With DFT-LDA, we obtain for a free-standing 2D crystal of Bi2SSeI2 [No. 6] (1 layer) (remark: doubtful) an EA of 4.8 eV.

Calculations on a (11-20)-oriented surface of NaLiTa2S4 [No. 164] (8.3 Å film) with HSE yield a computed band gap of 0.6 eV.

With DFT-LDA, we obtain for Cd substituting for Li in LiNb3O8 [P21/m] (1 in 4) (remark: doubtful: it includes the strain energy of another functional's geometry) a substitution energy E_sub of 3.2 eV.

Calculations on a neutral Zr interstitial in HfZrCS [P63mc] (32-atom cell) with HSE yield an electronic DOS in a window of about ±0.4 eV centered on the Fermi energy of 0.244 states/eV per atom.

With r2SCAN+SOC, we obtain for a (110)-oriented surface of La5AgIn4 [No. 123] (10.4 Å film) a workfunction of 2.9 eV.

With HSE, we obtain for Se incorporated on the As sublattice (site 1 of 2) in In2Al2PAs3 [No. 38] (1 in 12) a computed largest spacing between adjacent energy levels near the Fermi level of 1.421 eV and a computed HOMO-LUMO energy gap ΔEHL of 0.000 eV.

Calculations on a neutral F-site vacancy in CsNaPbF6 [No. 149] (27-atom cell) with r2SCAN+rVV10 (remark: doubtful) yield a computed largest spacing between adjacent energy levels near the Fermi level of 2.658 eV.

With DFT-LDA, we obtain for the (010) surface of PdAuAg4 [C2/m] (4.1 Å film) a workfunction of 5.0 eV.

With PBEsol+SOC, we obtain for NaTbS2 [R-3m] a net magnetic moment μ of 1.5 μB per atom.

With GGA-PBEsol, we obtain for a (001)-oriented surface of MnPt6Ni5 [No. 10] (6.5 Å film) a workfunction of 5.4 eV.

With HSE, we obtain for a (100)-oriented surface of Mg4Zr5 [No. 139] (9.4 Å film) a workfunction of 3.3 eV.

With HSE, we obtain for Au incorporated on the Pd sublattice in Ba4Pd3 [No. 220] (1 in 12) (remark: doubtful: it includes the strain energy of another functional's geometry) a substitution energy E_sub of 0.0 eV.

With GGA-PBEsol, we obtain for a (11-20)-oriented surface of NiCu5 [No. 164] (3.8 Å film) a workfunction of 4.6 eV.

With r²SCAN, we obtain for Cd3HgS3Se [No. 8] a computed largest spacing between adjacent energy levels near the Fermi level of 0.886 eV and a computed HOMO-LUMO energy gap ΔEHL of 0.886 eV.

Calculations on a (110)-oriented surface of SrAgBi [No. 216] (7.5 Å film) with r2SCAN+D3(BJ) yield a VBM depth below vacuum of 3.9 eV.

Calculations on spinel MnNi2O4 with GGA-PBEsol (remark: doubtful: two programs disagree under PBEsol) yield an electronic DOS in a window of about ±0.4 eV centered on the Fermi energy of 0.790 states/eV per atom and a maximum spin magnetic moment on a single atom of 0.000 μ_B.

With rVV10, we obtain for a (001)-oriented surface of LiCdBO3 [No. 2] (11.0 Å film) a computed band gap of 2.6 eV.

With mBEEF, we obtain for SrCa2YSe4 [No. 10] an electronic DOS in a window of about ±0.4 eV centered on the Fermi energy of 0.275 states/eV per atom.

Calculations on 1T-TiS2 [No. 164] with r²SCAN yield a computed HOMO-LUMO energy gap ΔEHL of 0.145 eV.

With HSEsol, we obtain for a (110)-oriented surface of MoRh2Zn [No. 123] (3.9 Å film) a computed band gap of 0.0 eV.

Calculations on a (001) thin film of InI2 (about 11 Å thick, with Br for the outermost I) with GGA-PBEsol yield a computed Eg^dir of 1.859 eV.

With r²SCAN, we obtain for Mn10FeNiCo8 [No. 139] (remark: doubtful) a net magnetic moment μ of 2.0 μB per atom.

Calculations on a (110) thin film of Ti4CuZn (about 10 Å thick, with Ag for the outermost Cu) with GGA-PBEsol yield an electronic DOS in a window of about ±0.2 eV centered on the Fermi energy of 0.981 states/eV per atom, a spin polarization near EF of 4.26 % and a maximum spin magnetic moment on a single atom of 0.799 μ_B.

With rVV10, we obtain for Sr2PtZn3Ga4 [No. 115] an electronic DOS in a window of about ±0.4 eV centered on the Fermi energy of 0.451 states/eV per atom.

Calculations on a (001)-oriented surface of Sc5S2 [No. 15] (9.3 Å film) with HSE yield a computed band gap of 0.0 eV.

With WC, we obtain for Ti4Nb3 [No. 11] an electronic DOS in a window of about ±0.4 eV centered on the Fermi energy of 1.546 states/eV per atom.

With HSE12s, we obtain for a neutral Mn-on-P antisite defect in MnMoP2 [No. 194] (32-atom cell) an electronic DOS in a window of about ±0.4 eV centered on the Fermi energy of 0.318 states/eV per atom, a spin polarization near EF of -42.65 % and a maximum spin magnetic moment on a single atom of 3.846 μ_B.

With GGA-PBEsol, we obtain for Pt incorporated on the Rh sublattice (site 2 of 3) in Sr2Rh4NiSb3 [No. 21] (1 in 12) an electronic DOS in a window of about ±0.4 eV centered on the Fermi energy of 0.800 states/eV per atom, a spin polarization near EF of -8.30 %, a M_tot per cell of 2.217 μ_B and a maximum spin magnetic moment on a single atom of 0.477 μ_B.

Calculations on Hf incorporated on the W sublattice (site 1 of 2) in TiTaW2Co12 [No. 38] (1 in 4) with SOGGA11 (remark: doubtful: it includes the strain energy of another functional's geometry) yield a substitution energy E_sub of -0.7 eV.

With HSE, we obtain for Ge7S2Se4Te [No. 8] a computed largest spacing between adjacent energy levels near the Fermi level of 0.358 eV and a computed HOMO-LUMO energy gap ΔEHL of 0.358 eV.

With r²SCAN, we obtain for Cd5ZnSe3Te3 [No. 156] an a of 4.429 Å and a lattice parameter c of 21.82 Å.

With HSE, we obtain for BaAg2Ge2 [No. 139] an electronic DOS in a window of about ±0.4 eV centered on the Fermi energy of 0.314 states/eV per atom.